Calculated properties

OH-terminated α-cristobalite SiO$_2$(101) with 4.9 OH nm⁻² as single silanols, reaction O-H* + GeCl4 + H2O → O-GeCl3* + HCl + H2O (first ligand exchange), 1.63 nm² cell by RPBE//r2SCAN+rVV10 (remark: r2SCAN+rVV10 missed its lab check on barriers; a higher saddle may lie on the way; a lower path may exist) -> activation barrier (from the adsorbed state) 1.08 eV, transition-state energy (relative to the separated reactants) 0.98 eV, reverse barrier (from an intermediate) 0.50 eV, overall barrier (largest rise from any state to a later one, desorption included) 1.08 eV